Calculated properties

Task: estimate the DFT (r2SCAN) result for the recoil ejection of GeH2 from the surface of hydrogen-terminated Si0.5Ge0.5 (100)-(2×1) with singly capped dimer atoms, modified by adding 2.4 × 10¹⁴ cm⁻² of HF (kick along the outward normal to the group GeH2 as a whole, which has 1 Ge-Si and 1 Ge-Ge bonds to the surface and whose Ge lies 2.98 Å below the highest atom, 1.22 nm² cell at 0 K) (remark: Bader's method divides the host's own bonds unreliably).
Answer: Bader charge of the kicked Ge (before the kick) 0.45 e, mean Bader charge of the Ge bonded to it (before the kick) -0.14 e and mean Bader charge of the Si bonded to it (before the kick) 0.16 e